First-principles data

Compound	Symmetry	Case	Method	Remark	Result	experiment
cubic Rb3Bi	Fm-3m	-	GGA-PBEsol	doubtful: the gap is so narrow that the bands may be crossed or inverted	calculated band-gap energy 0.08 eV	-
B8FeW3	P3m1, No. 156	-	SevenNet-l3i5 (machine-learned potential)	-	elastic stiffness constant C44 84.20 GPa	-
lithiophilite (LiMnO4P)	-	(001) biaxial strain, ε = +2.4%	GGA-PBE	doubtful	electron band mass 2.46 m0	-
ZrSiC2	P3m1	+2% biaxial strain in the (0001) plane, other dimensions held	GGA-PBE	-	strain energy per atom 11.28 meV atom⁻¹; mean biaxial stress (tension positive) 6.595 GPa	-
AgBiBr6Cs2 double perovskite	-	uniaxial strain ∥ [111]: -1.5%	PET-MAD-S 1.6 (machine-learned potential)	-	average volume per atom 36.2 Å^3/atom	-
rutile SnO2	P42/mnm	+0.75% biaxial strain in the (110) plane	GGA-PBEsol	-	calculated minimum vertical band gap 0.731 eV	SnO2 (P42/mnm): band gap 3.7 eV (n-type)
Ba3O9Ti2Zr	Pmm2, No. 25	-	r²SCAN	-	a-axis length 4.078 Å; b 12.10 Å; cell length c 4.160 Å; density 6.011 g/cm3; average nearest-neighbor distance 2.125 Å; minimum distance from Zr to its nearest neighbors 2.039 Å	-
ordered ZrS1.5Se0.5	-	two-dimensional crystal	GLLB-SC	doubtful	electron band mass 1.67 m0	-
GeSb2SeTe3	R3m	-	rev-vdW-DF2	-	a-axis length 4.231 Å; cell length c 39.12 Å; density 6.391 g/cm3; average nearest-neighbor distance 2.947 Å	-
zincblende GaN	F-43m, No. 216	+1.5% equibiaxial strain in (001), other strain components zero	GGA-PBE	-	static relative permittivity 11.6	unstrained GaN (zincblende, F-43m): static permittivity 9.4 (300 K)
Cd2SSe	P4/mmm	-	GGA-PBEsol	doubtful	DOS near E_F (about ±0.2 eV) 0.115 states/eV per atom	-
ordered Sn0.5Ge0.5	P63mc, No. 186	-	PET-OMAD-S (machine-learned potential)	-	ΔE relative to I-4m2 -69.35 meV atom⁻¹	-
AlCuRu2	Pmn21, No. 31	(001) biaxial strain, ε = +4.5%	GGA-PBEsol	-	calculated band-gap energy 0.00 eV	-
Ge6Ti2W	C222, No. 21	(001) biaxial strain, ε = +1.5%	GGA-PBEsol	-	average volume per atom 15.6 Å^3/atom	-
AlAsMn2Sc	I4mm, No. 107	FM	LDA	-	net magnetic moment μ 0.72 Bohr magnetons per atom	-
O3S6SeW2	Cmmm, No. 65	-	PET-OMat-S (machine-learned potential)	-	lowest q = 0 optical phonon frequency ν_opt (minus sign if imaginary) -424.6 1/cm	-